Computed values

Ag$_{2}$CdZn$_{3}$Ga$_{2}$S$_{8}$ (space group P1), gallium vacancy, site 1a at 0.49 0.34 1.0; r2SCAN with HSE06 band edges; transition level above valence band (+2/+1): 0.36 eV; transition level below conduction band (+2/+1): 2.30 eV; transition level above valence band (+1/0): 0.91 eV; transition level below conduction band (+1/0): 1.76 eV; transition level above valence band (0/-1): 1.06 eV; transition level below conduction band (0/-1): 1.60 eV
InNbO4 (space group C2/m), W on Nb's site; DFT-HSE06 (remark: further charges may be stable); transition level above valence band (+1/0): 3.91 eV; transition level below conduction band (+1/0): 1.14 eV
AgHg2AlTe4 (space group I-42m), interstitial H; r2SCAN+rVV10 with HSE06 band edges; transition level above valence band (+1/-1): 0.79 eV; transition level below conduction band (+1/-1): 0.18 eV
Ba$_{3}$Si$_{2}$As$_{4}$ (space group C2/c), silicon vacancy; r2SCAN+rVV10 with HSE06 band edges (remark: further charges may be stable); transition level above valence band (+2/0): 0.88 eV; transition level below conduction band (+2/0): 0.45 eV